When a neutral Sr vacancy (16-fold site) in Sr3Zn2Al7 in C2/m (36-atom cell) is calculated with optB88-vdW, the density of states within about 0.4 eV of the Fermi energy is 0.377 states/eV per atom.

When Sn<sub>Fe</sub> (next to 8 Fe) in Fe<sub>11</sub>Si<sub>5</sub> (iron silicide) in Pm-3m, cubic (9.09% Sn doping) is calculated with PBEsol, the density of states within about 0.4 eV of the Fermi energy is 0.654 states/eV per atom, the spin polarization near the Fermi level is 34.19 %, the net spin magnetisation per cell is 8.215 μB and the maximum spin magnetic moment on a single atom is 2.631 μB.

We ran PBEsol on Pd substituting for Ni in Fe2PtNiN in P4/mmm (1 in 6) and found that its density of states within about 0.4 eV of the Fermi energy is 0.826 states/eV per atom, its spin polarization near the Fermi level is -52.37 %, its net spin magnetisation per cell is 36.38 μB and its maximum spin magnetic moment on a single atom is 2.458 μB.

We ran PBEsol on Ag<sub>Ni</sub> in L10 NiPt in P4/mmm, tetragonal (25% Ag doping) and found that its density of states within about 0.4 eV of the Fermi energy is 1.366 states/eV per atom, its spin polarization near the Fermi level is -33.02 %, its net spin magnetisation per cell is 3.219 μB and its maximum spin magnetic moment on a single atom is 0.770 μB.

We ran LDA on LaIn<sub>2</sub>S<sub>4</sub> (lanthanum indium sulfide) in Cmmm, orthorhombic and found that its density of states within about 0.4 eV of the Fermi energy is 0.170 states/eV per atom.

When V<sub>S</sub><sup>0</sup> in pyrite CoS<sub>2</sub> (24 atoms per supercell) is calculated with r2SCAN, the density of states within about 0.4 eV of the Fermi energy is 0.300 states/eV per atom, the spin polarization near the Fermi level is 98.75 %, the net spin magnetisation per cell is 8 μB and the maximum spin magnetic moment on a single atom is 1.298 μB.

We ran PBEsol on Ti<sub>2</sub>NbP (titanium niobium phosphide) in Cmcm, orthorhombic and found that its density of states within about 0.4 eV of the Fermi energy is 0.708 states/eV per atom, its Voigt–Reuss–Hill shear modulus is 91.56 GPa, its VRH Young's modulus is 234.4 GPa, its largest normal-mode wavenumber at the simulation cell's Brillouin-zone center is 421.4 cm-1, its Poisson's ratio (Voigt–Reuss–Hill average) is 0.280 and its longitudinal sound velocity v<sub>l</sub> (polycrystalline) is 7.063 km/s.

When Ga<sub>Y</sub><sup>0</sup> in Y-Pd-Ga compound Y<sub>2</sub>PdGa<sub>7</sub> in P-4m2, tetragonal (30 atoms per supercell) is calculated with optB88-vdW, the density of states within about 0.4 eV of the Fermi energy is 0.317 states/eV per atom.

When the Ba-Mg-Zn compound Ba<sub>4</sub>Mg<sub>3</sub>Zn in P4/mmm, tetragonal is calculated with r2SCAN, the density of states within about 0.4 eV of the Fermi energy is 0.900 states/eV per atom.

When a neutral Ta vacancy in Mg3TiTa3N8 in R-3m (30-atom cell) is calculated with r2SCAN, the density of states within about 0.4 eV of the Fermi energy is 0.202 states/eV per atom.

When a neutral Pd-on-Ag antisite (next to 4 Ag and 8 Pd) in Pd6Ag5Sn in P2/m (24-atom cell) is calculated with r2SCAN, the density of states within about 0.4 eV of the Fermi energy is 0.338 states/eV per atom.

We ran r2SCAN+SOC on Al<sub>As</sub><sup>0</sup> (site 2 of 2) in Al<sub>2</sub>AsGaN<sub>2</sub> in P1, triclinic (24 atoms per supercell) and found that its density of states within about 0.4 eV of the Fermi energy is 0.097 states/eV per atom.

We ran rev-vdW-DF2 on Pb<sub>Mg</sub> (site 1 of 5) in Mg-In-Bi compound Mg<sub>12</sub>In<sub>3</sub>Bi in P4/mmm, tetragonal (1 in every 24 substituted) and found that its density of states within about 0.4 eV of the Fermi energy is 0.391 states/eV per atom.

When V<sub>W</sub><sup>0</sup> (next to 4 Mo and 4 W) in Ta-W-Mo compound TaW<sub>2</sub>Mo in Pmmm, orthorhombic (32 atoms per supercell) is calculated with r2SCAN, the density of states within about 0.4 eV of the Fermi energy is 0.567 states/eV per atom.

We ran vdW-DF-cx on N substituting for S (site 1 of 3) in Ta4MoS3Se7 in Cm (1 in 9) and found that its density of states within about 0.4 eV of the Fermi energy is 0.514 states/eV per atom.

We ran HSE06 on the Mo-Fe-Ga compound MoFeGa in P-62m, hexagonal and found that its density of states within about 0.4 eV of the Fermi energy is 0.343 states/eV per atom.